First-principles data

Bi3AsSe3 (space group P21/m)
functional: r²SCAN+rVV10
nearest neighbours (Bi–Se): 2.74 Å
nearest neighbours (Bi–As): 2.87 Å

yttrium thiophosphate (YPS4) (space group P-1, no. 2), at T = 600 K
functional: r²SCAN+rVV10
lattice thermal conductivity (a): 1.7 W/(m K)
lattice thermal conductivity (b): 1.3 W/(m K)
lattice thermal conductivity (c): 0.47 W/(m K)

MgO5Zn4 (space group P3m1, no. 156), at T = 600 K
functional: r²SCAN
frequency below which heat is carried (50%): 84 cm-1
frequency below which heat is carried (90%): 226 cm-1

Al4Ni2ScZr (space group Amm2, no. 38)
functional: r²SCAN
phonon energy below which half of the resistivity at 77 K lies: 18 meV